First-principles data

InGaZnO4 in the amorphous state, O atom (bonded to 1 In, 1 Ga and 1 Zn; 3.91 Å from the defect) at interstitial H (charge -1; as H on metal; nearest metals In at 1.9 Å, Zn at 2.1 Å, Ga at 2.1 Å, Zn at 2.3 Å and In at 3.1 Å) by r2SCAN (remark: such values missed their lab check; a learned potential made the glass; usually not the lowest form at this charge) => ¹⁷O C_Q 5.80 MHz, asymmetry ηQ of the quadrupole coupling tensor 0.59